First-principles data

Ho2UO6 in Immm by r²SCAN shifted to the HSE06 gap (remark: 4f levels left out) → absorption threshold for vertical transitions at α = 1 μm⁻¹ 3.78 eV, calculated E_onset − E_g 0.73 eV, absorption threshold for vertical transitions at α = 10 μm⁻¹ 4.02 eV, absorption coefficient at 589 nm from direct transitions 0.00 per μm, photovoltaic efficiency limit of a 0.5 μm film from direct optical transitions 0.8 %
ordered Sr0.5Ca0.5WO4 in I-4m2, No. 119 by r²SCAN shifted to the HSE06 gap → absorption threshold for vertical transitions at α = 1 μm⁻¹ 6.24 eV, calculated E_onset − E_g 0.15 eV, absorption threshold for vertical transitions at α = 10 μm⁻¹ 6.64 eV, absorption coefficient at 589 nm from direct transitions 0.00 per μm, photovoltaic efficiency limit of a 0.5 μm film from direct optical transitions 0.0 %
RbAgCdCl4 in P2_1/m, No. 11 by r²SCAN+rVV10 shifted to the HSE06 gap → absorption threshold for vertical transitions at α = 1 μm⁻¹ 4.40 eV, calculated E_onset − E_g 0.62 eV, absorption threshold for vertical transitions at α = 10 μm⁻¹ 5.69 eV, absorption coefficient at 589 nm from direct transitions 0.00 per μm, photovoltaic efficiency limit of a 0.5 μm film from direct optical transitions 0.0 %
K3Br2Cl in P-3m1, No. 164 by r²SCAN+rVV10 shifted to the HSE06 gap → absorption threshold for vertical transitions at α = 1 μm⁻¹ 5.81 eV, calculated E_onset − E_g 0.03 eV, absorption threshold for vertical transitions at α = 10 μm⁻¹ 6.70 eV, absorption coefficient at 589 nm from direct transitions 0.00 per μm, photovoltaic efficiency limit of a 0.5 μm film from direct optical transitions 0.0 %
C5H4N2O3S2 in P-1, No. 2 by r²SCAN+rVV10 shifted to the HSE06 gap → absorption threshold for vertical transitions at α = 1 μm⁻¹ 3.37 eV, calculated E_onset − E_g 0.32 eV, absorption threshold for vertical transitions at α = 10 μm⁻¹ 3.63 eV, absorption coefficient at 589 nm from direct transitions 0.00 per μm, photovoltaic efficiency limit of a 0.5 μm film from direct optical transitions 1.8 %
C17H15BrO4 in P-1, No. 2 by r²SCAN+rVV10 shifted to the HSE06 gap → absorption threshold for vertical transitions at α = 1 μm⁻¹ 4.62 eV, calculated E_onset − E_g 0.00 eV, absorption threshold for vertical transitions at α = 10 μm⁻¹ 4.62 eV, absorption coefficient at 589 nm from direct transitions 0.00 per μm, photovoltaic efficiency limit of a 0.5 μm film from direct optical transitions 0.0 %
K2Zn3Cl8 in C2/m, No. 12 by r²SCAN+rVV10 shifted to the HSE06 gap → absorption threshold for vertical transitions at α = 1 μm⁻¹ 5.78 eV, calculated E_onset − E_g 0.09 eV, absorption threshold for vertical transitions at α = 10 μm⁻¹ 6.49 eV, absorption coefficient at 589 nm from direct transitions 0.00 per μm, photovoltaic efficiency limit of a 0.5 μm film from direct optical transitions 0.0 %
Cs2NbOF5 in I4mm by r²SCAN shifted to the HSE06 gap → absorption threshold for vertical transitions at α = 1 μm⁻¹ 6.49 eV, calculated E_onset − E_g 0.09 eV, absorption threshold for vertical transitions at α = 10 μm⁻¹ 7.48 eV, absorption coefficient at 589 nm from direct transitions 0.00 per μm, photovoltaic efficiency limit of a 0.5 μm film from direct optical transitions 0.0 %